Q: What does DFT-PBEsol give for Rh2La2Sb in Immm?
A: The lowest ω_opt(Γ) (< 0 if imaginary) is 72.04 cm⁻¹, the λ is 0.542 and the electronic MFP λ_e (T = 300 K) is 3.822 nm.

Q: What does DFT-r2SCAN give for Al4NP2As in Pmm2 (-1% [001] uniaxial strain)?
A: The theoretical bandgap is 1.3 eV.